orthorhombic La3Si3F2 [No. 63] was studied in the learned potential PET-OMATPES, where its ΔE_MLIP (lowest alternative structure found minus the crystal, each at its MLIP-relaxed geometry) equals 77 meV atom⁻¹.